First-principles data

HSE06 gives AgCuLi10O8 (C2/m) a mean distance from Cu to its 4 nearest neighbours of 1.858 Å and a mean distance from Ag to its 4 nearest neighbours of 1.978 Å.

r2SCAN predicts that CuAgIn2Sb2S8 (Imm2) has a mean distance from Cu to its 4 nearest neighbours of 2.334 Å.

r²SCAN+rVV10 predicts that CuS4W (C2/c) has a mean distance from Cu to its 4 nearest neighbours of 2.255 Å.

HSE06 predicts that Ba4CrCuF12 (C2/m) has a mean distance from Cu to its 4 nearest neighbours of 2.288 Å and a mean distance from Cr to its 4 nearest neighbours of 1.906 Å.